DFT results

formula, space group, case, theory, remark, result
Ta₂Nb₂C₃S₂, R3m, -, "Meep, on r2SCAN+D4", -, ER of the wire-grid polarizer (WGP) at 248 nm 38.7 dB; wire grid polarizer transmission (248 nm) 42 %
MgGa₂GeN₄, Pmn2₁, (1 0 0) slab, r²SCAN, -, E_surf 1.94 J m-2
Cd₂Si₃Se₄S₄, P4̄, -, HSE06, -, theoretical direct gap Eg^dir 3.42 eV
Mg₂Mn(CN₂)₃, P6₃/mcm, -, r²SCAN, -, compression modulus 105 GPa
NdHf₃S₆, I4₁/amd, -, r2SCAN+rVV10, -, compression modulus 76 GPa
ZrSnO3, R3m, -, r²SCAN, -, ρ 5.83 g cm⁻³; E_compound − E_competing phases 149 meV atom⁻¹; cohesive energy 6.15 eV/atom
Dy₂Ir₃Al, R3̄m, -, r²SCAN, 4f moments left out, magnetic moment per atom 0.00 μ_B/atom
GeSi₅, Pbam, "carriers: electrons, per-atom: 0.1", r²SCAN, -, "r2SCAN superconducting Tc for n-type doping of 0.1 electrons/atom 0.7 K; r2SCAN superconducting transition temperature from anisotropic theory with 0.1 added electrons per atom 0.8 K; λ (r2SCAN, electron doping of 0.1 e/atom) 0.40; α²F-weighted log-average phonon energy from r2SCAN with 0.1 excess electrons per atom 20.6 meV"
GaN₃, P4̄3m, -, "r2SCAN with independent particles and HSE06's gap, at 589 nm", -, optical birefringence at λ = 589 nm (provided ħω is below the direct bandgap) 0.000; sub-direct-gap refractive index n(589 nm) 1.32
BaCuScS₃, Cmcm, -, r²SCAN, -, magnetic moment per atom 0.00 μ_B/atom
Ba₃P, P6₃/mcm, (101̄0) slab, r2SCAN+rVV10, -, work function Φ 2.44 eV
ordered Mg₀.₂Cd₀.₈Te, I4̄m2, -, r2SCAN's bands fitted to HSE06's (with spin-orbit coupling), -, Eg of the adopted band structure in HSE06 with spin-orbit interaction 1.56 eV